Simulation summary

Within r2SCAN, Cd1 S4 Sn1 Tl2 (I4̄2m, tetragonal) is found to have a formation energy from the elements of -0.6 eV atom⁻¹.

Within r2SCAN+U+rVV10, Cl6 Tc1 V1 (P1̄, triclinic) is found to have a formation energy from the elements of -1.2 eV atom⁻¹.

Within r2SCAN+rVV10, Cs1 I4 Mo1 (R3m, rhombohedral) is found to have a formation energy from the elements of -0.8 eV atom⁻¹.

Within r2SCAN, As1 F1 Sr2 (P3m1, trigonal) is found to have a formation energy from the elements of -2.3 eV atom⁻¹.